Compound, Symmetry, Case, Functional, Result
Pt4Al5Ge, Cmmm, -, DFT-r2SCAN, average volume per atom 15.2 Å3/atom
BaCu2O2, I41/amd, +3% biaxial strain in the (001) plane, TPSS, calculated min. direct gap 1.144 eV
Sr2PdGa3, P-6m2, -, DFT-PBEsol, formation energy -0.56 eV per atom
ScHf4Fe5, P4/mmm, on the lattice of ScTa4Fe5, TPSS, electronic density of states near the Fermi level (within about 0.2 eV) 0.279 states/eV per atom